Computed values

1. CsHfBr$_3$ (cesium hafnium bromide) [P6$_3$/mmc, No. 194]: LDA average DOS within approximately ±0.4 eV of the Fermi level 0.455 states/eV per atom
2. hcp Ru [P63/mmc], neutral Ru vacancy, 36-atom cell: GGA-PBE average DOS within approximately ±0.4 eV of the Fermi level 0.902 states/eV per atom
3. TiAl$_3$C$_3$ (titanium aluminum carbide) [P6$_3$/mmc, No. 194], As$_{C}$ (3-fold site), 1 of 18 replaced: r²SCAN average DOS within approximately ±0.4 eV of the Fermi level 0.235 states/eV per atom
4. TiTaSi$_2$ (titanium tantalum silicide) [P$\bar{6}$m2, No. 187], Zr$_{Ti}$, 25% Zr doping: SCAN average DOS within approximately ±0.4 eV of the Fermi level 0.461 states/eV per atom